free-standing brookite TiO2(210) slab with 2 cation layers, indexed with a = 9.2 Å, b = 5.4 Å, c = 5.1 Å, no adsorbates
functional: r2SCAN+rVV10
remark: not checked against measurements; these methods wrongly put other TiO2 phases below rutile
energy with the rutile-structured bulk (P42/mnm) taken as zero: 547.4 meV per cation
relative energy of the corresponding bulk phase (bulk rutile, P42/mnm, taken as zero): -15.8 meV per cation